DFT results

r2SCAN+U predicts that double perovskite Ba₂CoWO₆ has an avg. spin mag. moment per Co (own + induced) of 3 μ_B.
r²SCAN gives ZrNb₂C₂ (#71) a magnitude of CQ(Nb) of 90.1 MHz, a Nb NQR frequency ν_NQR (highest line) of 14.8 MHz, an EFG tensor eigenvalue Vzz for C of -0.60 ×10²¹ V/m² and a (Vxx − Vyy)/Vzz at the C site of 0.01.
r2SCAN+U predicts that PrNiO3 (Pnma) has a maximum ρλ over the transport axes of 38.5 ×10⁻¹⁶ Ω m² and a spin polarization of the current of 100 %.
r²SCAN predicts that Ca₂PtAl₃ (#194) has a reflection dip wavelength λ_dip of 520 nm and a minimum reflectance of the dip of 50 %.